First-principles data

Formula & Case & Theory & Remark & Shortest Co-Co bond distance [angstrom] & Upper end of the Co–Co bond-length range [angstrom] & Co–C bond length to the adsorbate [angstrom] \\
\hline
bare (0001)-oriented cobalt surface & surface Co atom (bonded to 9 Co, and to C of the adsorbate; 0.1 Å above the adsorbate-free surface's top heavy atom) beside reacted MgCp2 (split into C5H5Mg (on Co) and C5H5 (on Co)), coverage 1.19 per nm² & r²SCAN+rVV10 & other products may be lower & 2.43 & 2.53 & 2.01 \\